Simulation summary

r2SCAN+rVV10 predicts that Ba3CdU2S9 (space group P-3m1) has a Bader volume averaged over Ba sites of 29.4 Å³, a Bader volume averaged over Cd sites of 14.9 Å³, a Bader volume averaged over U sites of 17.5 Å³ and a Bader volume averaged over S sites of 29.9 Å³. DFT-r2SCAN gives Y₃Pd₂Al₇ (space group R3̄m) a minimum Pd–Al interatomic distance of 2.57 Å, a first-neighbor distance r(Al–Al) of 2.70 Å, a minimum Y–Pd interatomic distance of 3.17 Å and a minimum Y–Al interatomic distance of 3.22 Å. DFT-r2SCAN gives Ti₄Nb₄Pt (space group Fmmm) a resistivity–mean free path product along the worst axis of 20.0 ×10⁻¹⁶ Ω m². r2SCAN+rVV10 predicts that C₈H₆N₂O₄ (space group C222₁) has a shear modulus μ of 6.1 GPa, an E-modulus of 16.4 GPa, a Poisson's ratio (μ) of 0.34, a calculated density of 1.73 g/cm^3, a modulus of hydrostatic compression of 16.3 GPa and a universal anisotropy of 3.0. r2SCAN+rVV10 gives Sr₄SCl₆ (space group P4₂/nmc) a heat of formation of -2.80 eV/atom. r2SCAN+U predicts that KCo₄(PO₄)₃ (space group Pnnm) has a 300 K effective density of valence-band states NV of 3.2e+20 cm^-3, an energy separation to the next valence band of the same spin of 0.00 eV and a ΔE to VB top of opposite spin of 0.28 eV. r2SCAN shifted to the HSE06 gap predicts that Na₂LaTcN₄ (space group Pmn2₁) has a refractive index n (λ → ∞) of 2.38, a high-frequency dielectric constant of 5.66, a refractive index at 589 nm of 2.57, a long-wavelength Δn of 0.207, a birefringence (λ = 589 nm) of 0.278 and an Abbe number Vd of 8.3. DFT-r2SCAN gives Ta₂Nb₁₀InSn₃ (space group Pmmm) a color coordinate L* of 79, a colour parameter a* of 1, a CIELAB b* (+ yellow, − blue) of 1 and a C*ab of 2.